Calculated properties

Calculations on Cu7In6 [R-3m] with PET-MAD-S 1.6 (machine-learned potential) yield an elastic constant C11 of 104.5 GPa, an elastic constant C12 of 69.45 GPa, an elastic constant C13 of 54.80 GPa, an elastic constant C33 of 172.9 GPa and an elastic constant C44 of -5.00 GPa.
With WC, we obtain for As substituting for Si in Sr2Ir2GaSi [P4mm] (1 in 4) a density of states within about 0.4 eV of the Fermi level of 0.510 states/eV per atom.
Calculations on K2Li2TiSe4 [C222] with hybrid DFT (HSE06) yield a median energy of the optical transitions of 6.527 eV.
With DFT-LDA, we obtain for the (001) facet of MoAl$_{2}$ intermetallic [Cmcm] (film thickness 5.5 Å) (remark: doubtful: it includes the strain energy of another functional's geometry) a surface energy of 2.52 J/m2.
With PBEsol+D3(BJ), we obtain for the (010) AlCuSTe surface [Cc] (film thickness 11.9 Å) a calculated band gap of 1.25 eV.
Calculations on the (10$\bar{1}$0) facet of Mg$_{3}$Rh$_{2}$NiIn$_{3}$ intermetallic [P$\bar{6}$2m] (film thickness 6.5 Å) with hybrid DFT (HSE06) yield a density of states within about 0.2 eV of the Fermi level of 0.383 states/eV per atom.
Calculations on Hg$_{\mathrm{Zn}}^{0}$ in cadmium mercury zinc telluride CdHg$_{2}$ZnTe$_{4}$ [P$\bar{4}$m2] (32 atoms per supercell, pure elements as reference) with hybrid DFT (HSE06) yield a defect formation energy of 0.64 eV.
Calculations on the scandium tin nitride Sc$_{2}$SnN [R$\bar{3}$m] with DFT (r2SCAN) yield a density of states within about 0.2 eV of the Fermi level of 0.274 states/eV per atom and a mean Fermi velocity of 5.699 10⁵ m/s.
Calculations on the (11-20) surface of La2AgIn3 [P3m1] (4.9 Å film) with DFT (PBEsol) yield a calculated band gap of 0.00 eV.
Calculations on the (010) surface of Ca5ZnO6 [C2/m] (14.9 Å film) with DFT-LDA yield a calculated smallest direct gap of 2.171 eV.
Calculations on a neutral N vacancy (site 3 of 3) in Ga2Al2N3P [R3m] (32-atom cell) with DFT (r2SCAN) yield a density of states within about 0.4 eV of the Fermi level of 0.141 states/eV per atom.
With SCAN+rVV10, we obtain for the (100) B$_{2}$CRh$_{2}$Y surface [I4/mmm] (film thickness 5.6 Å) a work function of 4.34 eV.